YZnPS [R3̄m], 2D form, number of layers: 2 / HSE06+D3 / calculated smallest direct gap: 2.010 eV / hole mass (harmonic mean over directions): 0.229 m_e
CuGa₂AsSe₂ [Cmc2₁], (010)-oriented surface, film 6.8 angstroms in thickness / HSEsol / calculated smallest direct gap: 1.885 eV
Bi₂O₂Se (bismuth oxyselenide) [C2/c], (001)-oriented surface, film 11.5 angstroms in thickness / GW (G₀W₀@PBEsol) / calculated smallest direct gap: 3.001 eV
CdSnGe2O6 [C2/c], (001) surface, 10.5 Å film / DFT (LDA) / calculated smallest direct gap: 1.565 eV
Sn₂HfF₈ [C2/m] / rVV10 / calculated smallest direct gap: 3.932 eV
layered perovskite distrontium ruthenate [I4/mmm], (100)-oriented surface, film 9.6 angstroms in thickness / HISS+SOC (remark: doubtful) / calculated smallest direct gap: 1.134 eV
AgSeO3 [P-1], sheet, 1 layer / HSE12s / calculated smallest direct gap: 1.402 eV
Ca₂PdH₄ [I4/mmm] / hybrid DFT (HSE06) / calculated smallest direct gap: 1.293 eV